First-principles data

1. tetragonal ordered PbS0.5Se0.5 (I-42d, #122): r2SCAN lowest optical phonon at the zone centre (negative if imaginary) -36.67 cm⁻¹
2. Al3Co2 (P-3m1): HSE06 lowest optical phonon at the zone centre (negative if imaginary) 215.3 cm⁻¹